r2SCAN+rVV10 run on hydroxylated (-111) surface of monoclinic ZrO2, with 4.5 bridging OH groups per nm², reaction O-H* + Hf(OtBu)4 → O-Hf(OtBu)3* + tBuOH (Hf(OtBu)4 = tetrakis(tert-butoxo)hafnium), 1.33 nm² cell finished: d_TS(H–O) of the bond formed in the reaction = 1.11 Å, d_TS(Hf–O) of the bond formed in the reaction = 2.23 Å, O–H separation at the saddle point for the bond that breaks = 1.32 Å, Hf–O separation at the saddle point for the bond that breaks = 2.50 Å, lower bound for the imaginary normal-mode frequency of the first-order saddle point = 254 cm^-1, zero-point energy correction to the transition-state energy relative to the separated reactants = 0.04 eV
r2SCAN+rVV10 run on amorphous HfO2 with 6.7 OH/nm², reaction C4H9S* → C4H8 + S* + H* at a full inhibitor layer of butanethiol (bound by BuSH + OH* → C4H9S* + H2O; 3.3 per nm²), 1.19 nm² cell (remark: one patch of a glass that a learned potential made) finished: d_TS(H–O) of the bond formed in the reaction = 1.22 Å, S–C separation at the saddle point for the bond that breaks = 2.45 Å, C–H separation at the saddle point for the bond that breaks = 1.40 Å, lower bound for the imaginary normal-mode frequency of the first-order saddle point = 1181 cm^-1
r2SCAN+rVV10 run on amorphous SiO2 substrate (OH density 4.1/nm²) after the Ru(tmm)(CO)3 precursor chemisorbs on O-H* without ligand loss to give O-Ru(CO)3(tmm·H)*, reaction Ru(CO)3(tmm·H)* + H2 → RuH(CO)3(tmm·H)* + H* (with that H on an atom that held the fragment), 1.45 nm² cell (remark: one patch of a glass that a learned potential made; the slab has a lower form) finished: d_TS(H–O) of the bond formed in the reaction = 1.87 Å, d_TS(Ru–H) of the bond formed in the reaction = 2.25 Å, transition-state distance of the cleaved H-H bond = 0.77 Å, lower bound for the imaginary normal-mode frequency of the first-order saddle point = 376 cm^-1
r2SCAN+rVV10 run on amorphous Ta2O5 with 4.7 OH/nm², reaction O-H* + MoO2Cl2 → O-MoOCl2(OH)*, 1.27 nm² cell (remark: one patch of a glass that a learned potential made; other bonds change too; the slab has a lower form) finished: d_TS(H–O) of the bond formed in the reaction = 1.13 Å, d_TS(Mo–O) of the bond formed in the reaction = 1.84 Å, O–H separation at the saddle point for the bond that breaks = 1.26 Å, lower bound for the imaginary normal-mode frequency of the first-order saddle point = 342 cm^-1
r2SCAN+rVV10 run on AlN(0001) surface (3/4 ML NH2 + 1/4 ML NH3 atop Al) bearing N-MoOCl3* formed from N-H* and MoOCl4 with release of HCl, reaction MoOCl3* + H2 → MoHCl3(OH)*, 1.00 nm² cell (remark: the polar slab has an unscreened field; the precursor's own reaction is doubtful; the reference surface relaxed to a lower form) finished: d_TS(H–O) of the bond formed in the reaction = 1.11 Å, d_TS(Mo–H) of the bond formed in the reaction = 1.93 Å, transition-state distance of the cleaved H-H bond = 1.24 Å, lower bound for the imaginary normal-mode frequency of the first-order saddle point = 1205 cm^-1
r2SCAN+rVV10 run on wz-CoO(0001) with 5.7 bridging OH nm⁻², as a model of the native oxide on cobalt, reaction C5H7O2* + H2O → Hacac + OH* at a full inhibitor layer of acetylacetone (enol) (bound by Hacac + OH* → C5H7O2* + H2O; 2.8 per nm²), 1.40 nm² cell (remark: the saddle may be that of another motion) finished: d_TS(H–O) of the bond formed in the reaction = 0.99 Å, d_TS(O–Co) of the bond formed in the reaction = 2.23 Å, O–H separation at the saddle point for the bond that breaks = 2.48 Å, smallest of the 3 scissile oxygen–cobalt bond distances at the transition state = 2.12 Å, longest oxygen–cobalt distance in the transition state among the 3 such bonds broken in the reaction = 3.22 Å, lower bound for the imaginary normal-mode frequency of the first-order saddle point = 65 cm^-1
r2SCAN+rVV10 run on hydroxylated α-Al2O3(0001), with 15.3 bridging OH per nm², reaction (O)2Al(OiPr)* + H2O → (O)2Al(OH)* + iPrOH (co-reactant's ligand exchange; following O-H* + AlMe2(OiPr) → O-AlMe(OiPr)* + CH4 and then O-H* + O-AlMe(OiPr)* → (O)2Al(OiPr)* + CH4; the grafted Al is bonded to one Al, two O and one OH of the surface), 1.37 nm² cell finished: d(H–O) at the TS (bond formed) = 1.19 Å, d(Al–O) at the TS (bond formed) = 1.92 Å, transition-state interatomic distance of the O–H bond broken in the reaction = 1.26 Å, transition-state interatomic distance of the Al–O bond broken in the reaction = 1.86 Å, lower bound on the size of the imaginary frequency along the reaction coordinate at the TS = 957 cm^-1
r2SCAN+rVV10 run on β-Si3N4(0001) with respective NH2 and NH surface densities of 6.0 and 6.0 nm⁻², reaction N-H* + AlMe2(OiPr) → N-AlMe2* + iPrOH (first ligand exchange), 1.50 nm² cell finished: TS bond length of the new H-O bond = 1.13 Å, TS bond length of the new Al-N bond = 1.91 Å, saddle-point distance R(N···H) of the bond broken in the reaction = 1.46 Å, saddle-point distance R(Al···O) of the bond broken in the reaction = 1.91 Å, lower limit for the imaginary reaction-coordinate frequency of the activated complex = 778 cm^-1